* rock-salt ZnS in Fm-3m: r²SCAN G-modulus 54 GPa, elastic modulus 138 GPa [observed: ZnS (zincblende, F-43m): Young's modulus 75 GPa; ZnS (β, F-43m): shear modulus 31.2 GPa]
* ScPtGe in Pnma, orthorhombic: r²SCAN avg. imaginary dielectric constant from band-to-band transitions (800–2500 nm) 22.8, average C<sub>abs</sub>/V of a small sphere in water (λ = 700–1350 nm) 7.2 μm² per μm³, average C<sub>abs</sub>/V of a small sphere in water (λ = 400–700 nm) 14.5 μm² per μm³
* CaPdBi<sub>2</sub> in P4/nmm, tetragonal, (001)-oriented surface: r²SCAN workfunction 4.18 eV
* LiCu<sub>4</sub>FeO<sub>8</sub> in F-43m, cubic: HSE06 ω<sub>max</sub>(Γ) in HSE06 without LO-TO splitting 690 1/cm, integrated molar absorption coefficient of the strongest IR line at the HSE06 level 4845 km/mol per formula unit, total IR intensity per unit volume (HSE06) 60.72 km/mol per Å³, strongest IR line intensity normalized to the sum of all IR intensities, calculated with HSE06 58 %, position of the strongest IR peak (HSE06) 428 1/cm
* KSbB<sub>2</sub>O<sub>6</sub> in Cc, monoclinic: r²SCAN ΔE<sub>f</sub> -2.21 eV/atom
* Dy5Ru2Te2 in Cmcm: r²SCAN volume 25.7 Å^3/atom
* Y<sub>6</sub>Pt<sub>2</sub>C in P2<sub>1</sub>/c, monoclinic, temperature: 300: Boltzmann equation in PET-OMat, on a structure that the potential relaxed and DFT didn't mean relative phonon linewidth at 300 K (BTE, machine-learning potential) 3.00 %, κ<sub>C</sub>/(κ<sub>P</sub> + κ<sub>C</sub>) at 300 K (phonon BTE, ML potential) 16.05 %, Γ<sub>4ph</sub>/Γ<sub>total</sub> of heat-carrying modes (300 K, BTE, ML potential) 17.5 %, phonon mean free path at 50% cumulative lattice thermal conductivity at 300 K (BTE, machine-learning potential) 19.0 nm
* CaMg2As2 in P-3m1: HSE06 theoretical smallest direct gap 2.42 eV